DFT results

| compound | case | functional | remark | shortest N-Ir distance (adsorbate N, surface Ir) [Å] | C-N bond length of the adsorbed species [Å] | N–N bond length in the adsorbate [Å] |
|---|---|---|---|---|---|---|
| (CH3)2NNH2 adsorbed on Ir(111) precovered with 7.8 CO per nm² | 1.03 nm² cell | rev-vdW-DF2 | the layer rearranges into a higher form than its reference, and a lower one may exist | 2.14 | 1.48 | 1.49 |